Simulation summary

[r2SCAN+U] Li₂MnSi₂O₆ (space group Fdd2, no. 43): ρ = 2.90 g/cc, E_compound − E_competing phases = 14 meV per atom
[r2SCAN+U] FeSbO₃ (space group Pnma, no. 62): maximum local moment m_max = 3.95 Bohr magnetons, saturation magnetisation μ_0M_s = 0.00 T, energy of the lowest non-ferromagnetic order relative to the ferromagnetic state = -140 meV per magnetic atom
[r2SCAN] HfZrC (space group Imma): calculated electronic band gap = 0.00 eV
[HSE06] RbPb₂F₅ (space group Immm, no. 71): calculated electronic band gap = 5.14 eV
[r2SCAN, from the elastic constants] Ag₂InAlSe₄ (space group I4̄, no. 82): polycrystalline longitudinal sound velocity = 3.75 km s⁻¹, shear-wave speed in the polycrystal = 1.69 km s⁻¹, θD from the elastic constants Cij = 190 K
[r2SCAN+rVV10] (1 0 2)-oriented chalcopyrite CuInS₂ surface (space group I4̄2d, no. 122): surface energy = 0.71 J m-2
[HSE06] V2O3(SeO4)2 (space group C2/c): calculated minimum direct band gap = 3.80 eV, calculated SOC-corrected band gap = 3.80 eV
[PBEsol] V₃Zn (space group Cmmm, no. 65): formation energy = -0.02 eV atom⁻¹
[r2SCAN] Ho6CoPb2 (space group P-62m) (remark: 4f moments left out): maximum local moment m_max = 0.59 Bohr magnetons, saturation magnetisation μ_0M_s = 0.14 T, abs((N_↑ − N_↓)/(N_↑ + N_↓)) at EF = 41 %
[AFQMC on the volume (with the RPA's size correction)] Li₃OCl (space group P6₃/mmc, no. 194): volume from auxiliary-field quantum Monte Carlo = 14.55 A^3/atom, relative change in cell volume on going from DFT to auxiliary-field QMC = 0.6 %
[r2SCAN] UCu2As2 (space group P-3m1): shear elastic modulus = 36 GPa, elastic modulus = 97 GPa
[r2SCAN+rVV10] spinel Y2MgS4 (space group Fd-3m): total magnetic moment per atom = 0.00 μB per atom
[the RPA on formation and cohesion (on r2SCAN's orbitals)] orthorhombic MgSiN₂ (space group Pna2₁, no. 33): RPA atomization energy per atom = 5.16 eV atom⁻¹, RPA formation energy = -1.32 eV atom⁻¹
[r2SCAN] MoNiSi (space group Pnma, no. 62): bulk modulus B0 = 248 GPa
[G0W0 from r2SCAN, before the exciton] GaPSe₂S₂ (space group P222, no. 16): calculated fundamental gap from G0W0 without electron–hole interaction = 2.98 eV
[r2SCAN] Au5Tl (space group P6/mmm): bulk modulus B0 = 99 GPa
[r2SCAN] La₄Ni₃Rh (space group Pmm2, no. 25): shear elastic modulus = 14 GPa, elastic modulus = 38 GPa
[r2SCAN+rVV10] Sr2ZnS3 (space group Pnma): formation energy = -1.96 eV atom⁻¹
[r2SCAN+rVV10] rhombohedral Al₄C₃: shear elastic modulus = 124 GPa, elastic modulus = 301 GPa
[r2SCAN+U] GdCuO₂ (space group R3̄m, no. 166): calculated electronic band gap = 3.28 eV
[r2SCAN] Ti₃GaC₂ MAX phase: shear elastic modulus = 137 GPa, elastic modulus = 325 GPa
[HSE06] Ba₂LaRuO₆ (space group C2/m, no. 12): redshift of the HSE06 gap Eg upon FM alignment of the moments = 0.19 eV, Eg (HSE06, FM) = 2.23 eV
[r2SCAN] (0 0 1)-oriented Zn₂Sn₂AsP₃ surface (space group C2, no. 5): surface energy = 0.76 J m-2
[rev-vdW-DF2] Sb₂TeS₂ (space group C2/m, no. 12): calculated electronic band gap = 0.39 eV